Calculated properties

- amorphous HfO2 bearing 6.7 OH groups per square nanometer, surface Hf atom (bonded to 6 O, and to Cl of the adsorbate; 1.3 Å below the adsorbate-free surface's top heavy atom) beside reacted SiMe2Cl2 (split into C2H6ClSi (on O) and Cl (on Hf)), adsorption density 0.84 nm⁻²: r²SCAN ΔSCF on r²SCAN+rVV10 geometries (remark: its lab check passed, but had no case like this; one small patch, and a learned potential made the glass; other products may be lower; less sure for a transition metal in a compound) ΔBE(Hf 4f7/2) vs. the substrate peak 0.89 eV, Hf 4f7/2 XPS shift due to initial-state effects, measured from the substrate's own peak 0.70 eV, final-state term of ΔEB(Hf 4f7/2) relative to the substrate peak 0.19 eV
- β-Si3N4 (0001) covered by 6.0 F and 6.0 NH per square nanometre, Hf atom (in C11H13Hf; bonded to 11 C, and to F of the surface) of reacted HfCp2Me2 (split into C11H13FHf (with F from the slab, with no bond to the surface) and CH3 (on Si)), adsorption density 0.67 nm⁻²: r²SCAN ΔSCF on r²SCAN+rVV10 geometries (remark: not checked against measurements; other products may be lower; less sure for a transition metal in a compound) core-level Hf 4f7/2 binding-energy shift (relative to Hf bonded to 12 C in gaseous HfCp2Me2) 0.49 eV, initial-state part of the Hf 4f7/2 shift (relative to Hf bonded to 12 C in gaseous HfCp2Me2) 1.10 eV, final-state (screening) part of the Hf 4f7/2 shift (relative to Hf bonded to 12 C in gaseous HfCp2Me2) -0.61 eV
- α-cristobalite SiO2(101) with 4.9 F per nm², Hf atom (bonded to 4 N, and to F of the surface) of intact adsorbed Hf(NEtMe)4, coverage 0.61 per nm²: HSE06 ΔSCF on r²SCAN+rVV10 geometries (remark: not checked against measurements; less sure for a transition metal in a compound) chemical shift of the Hf 4f7/2 binding energy relative to hafnium bonded to 4 nitrogen atoms in gaseous tetrakis(ethylmethylamido)hafnium 1.21 eV
- bare CoSi2(111), ending in a Si-Co-Si trilayer, Hf atom (in HfI3; bonded to 3 I, and to 4 Si and 3 Co of the surface) of reacted HfI4 (split into HfI3 (on Co and Si) and I (on Co and Si)), coverage 0.91 per nm²: PBEsol ΔSCF on r²SCAN+rVV10 geometries (remark: not checked against measurements; other products may be lower; less sure for a transition metal in a compound) work-function-corrected Hf 4f7/2 binding energy shift vs. Hf with 4 bonded I neighbours in HfI4 vapour (Φ of the adsorbate-free surface added) -2.48 eV